First-principles data

| compound | symmetry | case | theory | remark | result |
|---|---|---|---|---|---|
| CuHg$_{2}$BS$_{4}$ | I-4 | +1.5% [100] uniaxial strain | GGA-PBEsol | - | energy relative to the unstrained structure 0.746 meV per atom; uniaxial stress (+ tensile, − compressive) 0.860 GPa |
| B3N2P | Imm2 | +2.4% biaxial strain in the (100) plane | BLYP | - | energy relative to the unstrained structure 18.31 meV per atom; mean in-plane normal stress in the tension-positive convention 14.37 GPa |
| ordered Sc$_{0.25}$Al$_{0.75}$N | Amm2 | +2% biaxial (010) strain at constant perpendicular cell length | r²SCAN | - | energy relative to the unstrained structure 11.87 meV per atom; mean in-plane normal stress in the tension-positive convention 8.293 GPa |
| In2BP3 | I-4m2 | -1.5% uniaxial strain along [001] | SOGGA | - | energy relative to the unstrained structure 1.491 meV per atom; uniaxial stress (+ tensile, − compressive) -1.544 GPa |
| Fr2AgAsCl6 | Fm-3m | -2.4% biaxial strain in the (001) plane | GGA-PBEsol | - | energy relative to the unstrained structure 5.973 meV per atom; mean in-plane normal stress in the tension-positive convention -1.567 GPa |
| Pt$_{2}$Cu$_{5}$Ni | I4/mmm | (100) biaxial strain, ε = +2% | r²SCAN | - | energy relative to the unstrained structure 9.367 meV per atom; mean in-plane normal stress in the tension-positive convention 5.994 GPa |
| zinc-blende InN | - | +2.4% strain along [111], no Poisson relaxation | GFN1-xTB (tight binding) | - | energy relative to the unstrained structure 3.670 meV per atom; uniaxial stress (+ tensile, − compressive) 2.867 GPa |
| GaAl3N3As | P3m1 | -2.4% biaxial strain in the (0001) plane | HSE | doubtful | energy relative to the unstrained structure 14.80 meV per atom |
| Ga3BP4 | P-4m2 | +0.75% biaxial strain in the (001) plane | DFT-LDA | - | energy relative to the unstrained structure 1.014 meV per atom; mean in-plane normal stress in the tension-positive convention 1.282 GPa |
| rhombohedral Sb$_{2}$Te$_{3}$ | - | [11-20]–[0001] shear strain: +1.2% | rVV10 | - | energy relative to the unstrained structure 0.414 meV per atom; tangential stress 0.325 GPa |
| A-type La$_{2}$O$_{3}$ | - | -1% [1-100] uniaxial strain | vdW-DF-cx | - | energy relative to the unstrained structure 0.568 meV per atom; uniaxial stress (+ tensile, − compressive) -1.108 GPa |
| Ta$_{2}$Si$_{3}$C$_{4}$Ge | I-4m2 | -4.5% biaxial (110) strain at constant perpendicular cell length | PET-OMat-S (machine-learned potential) | - | energy relative to the unstrained structure 65.25 meV per atom; mean in-plane normal stress in the tension-positive convention -18.68 GPa |
| PdSe$_{2}$ | P2$_{1}$/c | (001) biaxial strain, ε = +1% | rVV10 | - | energy relative to the unstrained structure 0.895 meV per atom; mean in-plane normal stress in the tension-positive convention 0.638 GPa |
| Cu$_{2}$GeS$_{2}$Se | Imm2 | (001) biaxial strain, ε = -0.5% | HISS | - | energy relative to the unstrained structure 0.303 meV per atom; mean in-plane normal stress in the tension-positive convention -0.500 GPa |
| ceria (CeO2) | Fm-3m | -1.6% biaxial strain in the (001) plane | PET-OMat-S (machine-learned potential) | - | energy relative to the unstrained structure 8.398 meV per atom; mean in-plane normal stress in the tension-positive convention -6.265 GPa |
| Nb | Fddd | +1.5% biaxial strain in the (010) plane, other dimensions held | PET-OMAD-S (machine-learned potential) | - | energy relative to the unstrained structure 7.958 meV per atom; mean in-plane normal stress in the tension-positive convention 4.620 GPa |
| rock-salt ZnO | - | +1% [001] uniaxial strain | GGA-PBEsol | - | energy relative to the unstrained structure 0.390 meV per atom; uniaxial stress (+ tensile, − compressive) 1.381 GPa |
| Mo$_{2}$SSe$_{2}$Te | Pm | (001) biaxial strain, ε = -1% | r2SCAN+D3(BJ) | - | energy relative to the unstrained structure 2.851 meV per atom; mean in-plane normal stress in the tension-positive convention -2.196 GPa |
| cubic CsCaBr$_{3}$ | - | +0.5% [001] uniaxial strain | r²SCAN | - | energy relative to the unstrained structure 0.104 meV per atom; uniaxial stress (+ tensile, − compressive) 0.230 GPa |
| antiperovskite Co$_{4}$N | - | +2% [111] uniaxial strain | PET-OMat-S (machine-learned potential) | - | energy relative to the unstrained structure 2.664 meV per atom; uniaxial stress (+ tensile, − compressive) 4.185 GPa |
| β-cristobalite SiO$_{2}$ | I-42d | +1.6% biaxial (001) strain at constant perpendicular cell length | MS2 | - | energy relative to the unstrained structure 1.019 meV per atom; mean in-plane normal stress in the tension-positive convention 0.788 GPa |
| rock-salt NbC | Fm-3m | +2.25% strain along [111], no Poisson relaxation | MEAM (force field) | - | energy relative to the unstrained structure 10.44 meV per atom; uniaxial stress (+ tensile, − compressive) 12.39 GPa |
| SrCa3Te2S2 | Cmmm | +0.75% biaxial strain in the (001) plane | r²SCAN | - | energy relative to the unstrained structure 0.959 meV per atom; mean in-plane normal stress in the tension-positive convention 0.695 GPa |
| rhombohedral KNbO$_{3}$ | - | [11-20]–[1-100] shear strain: +1.5% | r²SCAN | - | energy relative to the unstrained structure 0.672 meV per atom; tangential stress 1.090 GPa |